Q: What does vdW-DF-cx give for ordered Hf1.5Ti0.5BiAs (space group P-6m2, no. 187) (remark: doubtful: it includes the strain energy of another functional's geometry)?
A: The formation energy per atom is -0.6 eV/atom.

Q: What does r2SCAN meta-GGA give for Cr5Rh (space group P4/mmm, no. 123) (remark: doubtful)?
A: The formation energy per atom is 0.0 eV/atom.

Q: What does PET-OMat-S (machine-learned potential) give for ordered In0.5Ga0.5As0.25Sb0.75 (space group P3m1, no. 156)?
A: The formation energy per atom is -0.1 eV/atom.

Task: estimate the DFT (PBEsol) result for MgRh6Pt (space group C2/m, no. 12).
Answer: formation energy per atom -0.1 eV/atom